Calculations on triclinic Ag2PdSnF8(110) (P-1, No. 2) (11.2 Å thick film) with HSE yield an EA of 4.93 eV.

Calculations on iodine-site sulfur (site 1 of 2) in tetragonal Cu4I3Cl (P-42m, No. 111) (ε_biaxial = -1%, strain plane (001) in the ordered-cell basis, S doping level 16.7%) with GGA-PBEsol yield an a of 5.733 Å, an average distance from the impurity site to the 4 nearest atoms of 2.184 Å and a per-atom volume change ΔV/V0 of -3.910 %.

With HSE, we obtain for monoclinic SnGe(001) (P2_1, No. 4) (15.1 Å slab, dangling bonds saturated with H) an E_vac − E_VBM of 5.10 eV.

With HSE, we obtain for the (001) surface of Ca2WO5 (C2) (5.4 Å film) a calculated direct band gap of 5.199 eV.

With TPSS, we obtain for a neutral phosphorus vacancy (next to 3 Al and 1 In) in trigonal In3AlN2P2 (P3m1, No. 156) (calculated in a cell of 32 atoms) a density of states within about 0.4 eV of the Fermi energy of 0.140 states/eV per atom.

Calculations on a neutral antimony-on-gallium antisite (3-fold site) in rhombohedral Ga2B5P6Sb (R3m, No. 160) (calculated in a cell of 42 atoms) with TASK yield a calculated HOMO-LUMO gap of 0.000 eV.

Calculations on a neutral Ge vacancy in Pd3Ge (I4/mcm) (32-atom cell, Ge-rich) with GGA-PBEsol yield a defect formation enthalpy ΔHf of 3.13 eV.

With GGA-PBEsol, we obtain for a neutral arsenic vacancy (site 1 of 4) in monoclinic Ga3PAs2 (Pm, No. 6) (calculated in a cell of 24 atoms) a calculated HOMO-LUMO gap of 0.000 eV.